At the r2SCAN level, Sr4GeSi3O8(OH)8 in P1 shows a density of 3.63 g/cm³, an energy above competing phases of 2 meV/atom and a cohesive energy of 5.09 eV/atom. According to r2SCAN, NiPb in P4/nmm, No. 129 (remark: the magnetic order is undecided) has a largest atomic moment of 0.84 μB, a magnetisation of 0.18 T, a size of the spin polarisation at Fermi level of 52 % and a lead of parallel spins over the best other order of 0.0 meV per magnetic atom. At the r²SCAN+D4 level, HfNb₉C₂P₇SBr in R3m, No. 160 shows an exfoliation energy of 29.9 meV/Å² and an exfoliation energy without the dispersion term of 15.6 meV/Å². At the r²SCAN+U level, LiMg₇V₁₅PO₃₂ in P1, No. 1 shows a largest atomic moment of 1.85 μB, a magnetisation of 0.06 T and a lead of parallel spins over the best other order of -28 meV per magnetic atom. According to r2SCAN, a (021) slab of Fe₃Ni in Cmmm, No. 65 has a surface energy of 2.57 J/m2. At the r²SCANh level, Ra₃Si₂Te₂ in P2/c, No. 13 shows a computed band gap of 1.84 eV. At the HSE06 level, Hf₂Pt₂SnGe in P-4m2, No. 115 shows a computed band gap of 1.35 eV. At the r²SCAN+U level, a (110) slab of Ge₂MoO₆ in P4₂/mnm, No. 136 shows a surface energy of 1.02 J/m2.